formula & space group & functional & result \\
\hline
Ba$_{21}$Si$_{2}$O$_{5}$ & Fd$\bar{3}$m & r2SCAN meta-GGA & net moment 0.00 μB per atom \\
Fr2NbI2Br4 & I4/mmm & r2SCAN+rVV10 & site moments (Nb) 0.68 μB \\